formula; space group; case; functional; remark; result
fcc aluminum; -; -; HSE06 hybrid DFT; -; "density of states within about 0.2 eV of the Fermi level 0.320 states/eV per atom; mean Fermi velocity 16.84 10⁵ m/s"
Fe2CoNi3; P2/m; on the lattice of Fe2CoPt3; HSE06 hybrid DFT; doubtful: the cell isn't fully relaxed; "density of states within about 0.2 eV of the Fermi level 0.357 states/eV per atom; spin polarisation near the Fermi level -26.20 %; largest spin moment on one atom 3.528 μB"